First-principles data

CaPd4Bi2 (P42/mnm), (100) surface, 12.0 Å film | r2SCAN | work function 3.60 eV
YPd2Si2, film, in (100) orientation,, t ≈ 8 Å, outermost Pd atoms replaced with Pt | HSEsol | work function 4.42 eV
Au5Ag2(100) surface (C2/c, #15), 12.8 Å slab | PBEsol | work function 4.98 eV
Fr2Ni3Te4(110) surface (Fmmm, #69), 5.7 Å slab | PBEsol | work function 2.91 eV
double perovskite Y2CoMnO6(010) surface, 11.1 Å slab | r2SCAN (remark: doubtful: the run may have ended in a false, metastable or unconverged electronic or spin state) | work function 4.54 eV
Zr2AgAl2 (P4/mbm), (100) surface, 13.2 Å film | r2SCAN+SOC (remark: doubtful: the k-mesh, or the interpolation on it, may be too coarse) | work function 3.80 eV
Ti4AlSnC2(11-20) surface (P-6m2, #187), 4.6 Å slab | HSE12s | work function 3.59 eV
SrPdIn(001) surface (Pnma, #62), 16.9 Å slab | PBEsol | work function 2.68 eV
LaPtI, S_I in a sheet, on 1 of 8 sublattice sites | r2SCAN (remark: doubtful) | work function 4.87 eV
MgPd3P(010) surface (P2_1/m, #11), 7.8 Å slab | r2SCAN | work function 4.53 eV
RhPtNi2(110) surface (P4mm, #99), 3.8 Å slab | r2SCAN (remark: doubtful) | work function 5.14 eV
WRu2Si(110) surface (P4/mmm, #123), 8.1 Å slab | LDA | work function 4.96 eV